Calculated properties

| Compound | Space group | System | Theory | Work function [eV] |
|---|---|---|---|---|
| quadruple perovskite YCu3Mn4O12(100) | - | YCu3O4 termination above 2 O | r2SCAN meta-GGA | 4.0 |
| TbCrO4 | I41/amd | (100) surface, ending in O over TbCrO2 | r2SCAN meta-GGA | 5.1 |
| La3Ag4Si4(100) | Immm, orthorhombic | La3Ag4Si4 termination above La3Ag4Si4 | r2SCAN meta-GGA | 3.7 |
| Sc2Mn2GeSiC(20-1) | Cm, monoclinic | Si termination above Mn | r2SCAN meta-GGA | 4.7 |
| LaB2C2 | P4/mbm | (101) surface, ending in half a plane of La over BC | r2SCAN meta-GGA | 2.6 |
| PrNi5(10-11) | P6/mmm, hexagonal | Ni termination above Ni and Ni | r2SCAN meta-GGA | 4.3 |
| TiMnSi2(010) | Pbam, orthorhombic | 2 Mn termination above 2 Ti | r2SCAN meta-GGA | 3.8 |
| Sc4Ru3Al(01-12) | R-3m, rhombohedral | 2 Sc termination above 2 Ru | r2SCAN meta-GGA | 3.0 |
| ScCr6Ge6 | Amm2 | (100) surface, ending in half a plane of Ge over Ge | r2SCAN meta-GGA | 4.8 |
| Ba3Ru2IrO9(10-11) | R-3m, rhombohedral | Ba termination above O | r2SCAN meta-GGA | 3.5 |
| CaCu5-type SrCu5(10-11) | - | half a plane of Cu termination above Cu and Cu | r2SCAN meta-GGA | 4.1 |
| BaMgInAl2(011) | Imm2, orthorhombic | half a plane of Ba termination above Al | r2SCAN meta-GGA | 2.5 |
| SrPdAu4(10-11) | P-6m2, hexagonal | half a plane of Pd termination above SrAu2 | r2SCAN meta-GGA | 3.6 |
| Hf3Pd4P3 | Pnma | (001) surface, ending in Pd over Pd2P | r2SCAN meta-GGA | 4.4 |
| Ba3SiO(010) | Pnma, orthorhombic | half a plane of Ba termination above BaSi | r2SCAN+rVV10 | 2.2 |
| stannite-type Cu2HgSnS4(110) | - | HgSnS2 termination above S | r2SCAN meta-GGA | 5.2 |